Simulation summary

Q: What does ωB97X-D3(BJ) give for the product complex of the gas-phase protolysis Al(CH3CH(CH3)O)(CH3)2 + CH3CH2OH → Al(CH3CH2O)(CH3)2 + CH3CH(CH3)OH (singlet spin state)?
A: The H–O distance (bond formed in the reaction) is 0.97 angstrom and the Mayer bond order (MBO) of the H–O bond created during the reaction is 0.91.

Task: estimate the ωB97X-D3(BJ) result for the reactant complex of the gas-phase protolysis Sc(acac)3 + HI → Sc(acac)2I + Hacac (singlet; Hacac: acetylacetone (enol), acac: acetylacetonate).
Answer: H–O distance (bond formed in the reaction) 1.09 angstrom and Mayer bond order (MBO) of the H–O bond created during the reaction 0.62

Q: What does ωB97X-D3(BJ) give for the gas-phase protolysis MnCp2 + CH3CH2OH → Mn(CH3CH2O)Cp + CpH?
A: The r(H-O) for the reacting bond of reactant 2 is 0.96 angstrom and the H-O Mayer BO (reacting bond, reactant 2) is 0.98.